[HISS] Ti6Bi2N (space group P-3m1), (0001) surface, 19.2 Å film: work function = 4.01 eV
[r2SCAN+SOC] (11-20)-oriented Ta3AsP2 surface (space group P-6m2), 9.9 Å film: work function = 4.30 eV
[HSE06] (11-20)-oriented ZrAuGa surface (space group P-6m2), 8.7 Å film: work function = 4.37 eV
[r²SCAN] (100)-oriented HfSnSe2Te2 surface (space group C2/m), 12.5 Å film: work function = 5.58 eV